Calculated properties

Q: What does r²SCAN give for an In atom (bonded to 5 O; 2.84 Å from the defect) at interstitial H (charge +1; as a hydroxyl; nearest metals Ga at 2.5 Å, In at 2.7 Å, In at 2.8 Å, Ga at 3.1 Å and In at 3.1 Å) in a-In-Ga-O (cation ratio In:Ga = 2:1) (remark: such values missed their lab check, which had only other elements; a learned potential made the glass; includes a lasting rearrangement of the glass)?
A: The ¹¹⁵In quadrupole coupling C_Q (eQV_zz/h) is -220 MHz and the η (EFG) is 0.19.